Simulation summary

formula & space group & system & functional & E_vac − E_VBM [eV] \\
\hline
trigonal ordered Sn0.25Ge0.75 (11-20) & P3m1, trigonal & H-terminated 10.4 Å slab & DFT (LDA) & 4.44 \\
hieratite (K2SiF6) & - & (110) slab, 5.8 Å slab & DFT (r2SCAN) & 8.74 \\
orthorhombic ordered Hf0.5Zr0.5O2 (010) & Pmmn, orthorhombic & 5.4 Å slab & DFT (PBEsol) & 4.93 \\
zinc blende Si0.5Sn0.5 (110) & - & H-terminated 12.7 Å slab & HSE06@PBE & 4.76 \\